Computed values

* α-Al2O3, Al-site Au, total magnetic moment 1 μB for q = +1 and 2 μB for q = 0: DD-r2SCAN (remark: from an extrapolated curve; such barriers missed their lab check, and real ones can be far lower) classical barrier for hole capture at charge state 0 (configuration-coordinate diagram) 0.62 eV
* β-Ga2O3 (C2/m, no. 12), Ga-site Bi, Ga site surrounded by 6 O atoms averaging 2.00 Å away, m_tot(q = +2) = 0 μB, m_tot(q = +1) = 1 μB: DD-r2SCAN (remark: the host also self-traps holes; such barriers missed their lab check, and real ones can be far lower) classical barrier for hole capture at charge state +1 (configuration-coordinate diagram) 0.49 eV, ΔEb for h⁺ capture (Marcus), initial charge state +1 0.37 eV
* bixbyite In2O3, complex of In-site Ti and a vacancy on the O sublattice, In site, CN = 6 (O), d_avg = 2.19 Å, M = 1 μB (q = +2), 0 μB (q = +1), metastable at q = +1: DD-r2SCAN (remark: a lower state was found; one charge is never the lowest (negative U); the pair isn't bound at some charges; from an extrapolated curve; such barriers missed their lab check, and real ones can be far lower) classical electron-capture energy barrier from the crossing of the configuration-coordinate curves, initial charge +2 0.00 eV, activation barrier for capture of an electron at charge +2, Marcus model 0.01 eV
* rutile GeO2 (P42/mnm), Au on Ge's site, net spin 0 μB at charge +1 and 1 μB at charge 0, in a metastable form at charge 0: r²SCAN (remark: the carrier changes its orbital on the way; from an extrapolated curve; such barriers missed their lab check, and real ones can be far lower) classical electron-capture energy barrier from the crossing of the configuration-coordinate curves, initial charge +1 0.01 eV